* Sc3AlN4 in R-3m, -1.5% uniaxial strain along [11-20], other dimensions held: DFT (PBE) (remark: doubtful: the gap is so narrow that the bands may be inverted) hole effective mass (harmonic mean over directions) 0.407 m0
* cubic silver tantalate, +1.5% biaxial strain in the (001) plane: DFT-LDA (remark: doubtful) hole effective mass (harmonic mean over directions) 1.570 m0